Formula  Space group  Case  Method  Remark  Result
HfPt2S6  R-3  sheet, 1 layer  GW (G0W0@PBEsol)  -  calculated minimum direct band gap 2.843 eV
Ga4InCd3Zn4  #107  -  r²SCAN  -  atomic volume 18.8 Å³ per atom
V2W3CN4  P3m1  -  HISS  -  electronic density of states near the Fermi level (within about 0.4 eV) 0.320 states/eV per atom
Sn2W3TaHf2  #8  -  PBEsol  -  electronic density of states near the Fermi level (within about 0.4 eV) 0.573 states/eV per atom; mixing energy relative to HfW2Sn and HfTa2Sn in the P21/m structure -18.92 meV atom⁻¹
Y6AsSe5  #12  N incorporated on the Se sublattice (site 2 of 3), substitution level 1/15  HSE06  -  substitution energy 0.92 eV
Ru2Co5  R-3m  -  PBEsol  -  electronic density of states near the Fermi level (within about 0.2 eV) 1.238 states/eV per atom; spin polarization P close to the Fermi level -38.52 %; isotropic shear modulus μ (Hill approximation) 128.3 GPa; Young's modulus E in the Hill approximation 329.7 GPa; single-crystal elastic constant C11 465.7 GPa; single-crystal elastic constant C12 169.5 GPa
L10 RhV  -  Cd incorporated on the Rh sublattice, substitution level 1/16  r2SCAN+D3(BJ)  -  substitution energy 1.54 eV
La2PdCu3Al4  P-4m2  neutral La-on-Cu antisite (4-fold site), 40-atom cell  PBEsol  -  electronic density of states near the Fermi level (within about 0.4 eV) 0.621 states/eV per atom
CrNb4N5  #87  -  r²SCAN  -  electronic density of states near the Fermi level (within about 0.2 eV) 0.369 states/eV per atom; spin polarization P close to the Fermi level 20.84 %; largest atomic spin magnetic moment 2.544 Bohr magnetons
CrRb2CsF6  #225  -  vdW-DF  -  largest atomic spin magnetic moment 2.728 Bohr magnetons
MoZrHfN3  #187  -  LDA  -  electronic density of states near the Fermi level (within about 0.4 eV) 0.547 states/eV per atom
Cd3HgZn3Te7  R3m  Mg substituting for Zn (site 1 of 3), 1 in 9  HSE06  -  calculated largest Eg near the Fermi energy 1.218 eV; calculated electronic gap between occupied and empty levels 1.218 eV
Cu3YP2  #164  -  HSE06  doubtful: it includes the strain energy of another functional's geometry  E_f -0.70 eV/atom
Ni5FeP  #123  Co incorporated on the Fe sublattice, substitution level 1/4  r2SCAN+rVV10  -  electronic density of states near the Fermi level (within about 0.4 eV) 0.520 states/eV per atom; spin polarization P close to the Fermi level -31.37 %; total spin moment per cell 18.29 Bohr magnetons; largest atomic spin magnetic moment 3.410 Bohr magnetons
Ga2MnS3Te  #1  neutral S vacancy (site 2 of 3), supercell of 35 atoms  PBEsol+DMFT  -  largest local d moment surviving at long times in the paramagnet 4.799 Bohr magnetons; largest instantaneous d-shell magnetic moment 4.821 Bohr magnetons
alpha-Sr2VO4  I4/mmm  K substituting for Sr, 1 in 10  PBEsol+DMFT  -  largest local d moment surviving at long times in the paramagnet 0.653 Bohr magnetons; largest instantaneous d-shell magnetic moment 1.572 Bohr magnetons
ZnK2O2  #72  -  AM05  -  calculated largest Eg near the Fermi energy 2.213 eV; calculated electronic gap between occupied and empty levels 2.213 eV
Ag2Au9Mn  #123  -  LDA  not the ground state  electronic density of states near the Fermi level (within about 0.4 eV) 0.368 states/eV per atom; spin polarization P close to the Fermi level -22.60 %; largest atomic spin magnetic moment 4.091 Bohr magnetons
Mg2CdZnSe4  Cm  -  MACE-MPA-0 (machine-learned potential)  -  incompressibility 46 GPa
Ga2AgAu5  #140  neutral Ga vacancy, 32-atom supercell, referenced to the pure elements  r2SCAN+SOC  doubtful: it includes the strain energy of another functional's geometry  formation energy E_f 0.01 eV
YSc2AlN4  R-3m  neutral Al-on-Sc antisite, 32-atom cell, from the pure elements  HSE06  doubtful: it includes the strain energy of another functional's geometry  formation energy E_f 2.40 eV
AlNaRb2H6  #225  neutral H self-interstitial, 40-atom supercell, referenced to the pure elements  r2SCAN+D3(BJ)  -  formation energy E_f 2.00 eV
Rh4Mo  #87  -  r²SCAN  -  electronic density of states near the Fermi level (within about 0.2 eV) 1.132 states/eV per atom
Au9Ga2Bi  P6/mmm  Si substituting for Ga, 1 in 6  r2SCAN+D3(BJ)-ATM  -  electronic density of states near the Fermi level (within about 0.4 eV) 0.289 states/eV per atom
HfMnF6  #148  (10-10)-oriented surface, film 8.3 angstroms in thickness  r²SCAN  -  IP 6.45 eV
FeRu2Ta  #225  (110)-oriented surface, film 6.5 angstroms in thickness  vdW-DF2  -  net magnetization 0.95 μB/atom
Cs3H2F  P-3m1  neutral H vacancy, 24-atom cell  r²SCAN  -  average nearest-neighbor outward relaxation at the defect site 0.097 Å; max. displacement of host atoms 0.124 Å
Rh3Ta  #166  -  PBEsol  -  E_f -0.61 eV/atom
NbTaZr2N4  #156  -  r²SCAN  -  lattice parameter a 3.064 Å; c-axis lattice parameter 11.12 Å
alpha-CuSr2B2O6  -  neutral O vacancy (site 2 of 3), 44-atom supercell, referenced to the pure elements  HSE06  doubtful: it includes the strain energy of another functional's geometry  formation energy E_f 4.76 eV
ZrSnS2Se2  #2  -  rev-vdW-DF2  -  atomic volume 24.5 Å³ per atom
tetragonal scheelite BiVO4  I41/a  Ni substituting for V, 1 in 4  r²SCAN  -  substitution energy 9.08 eV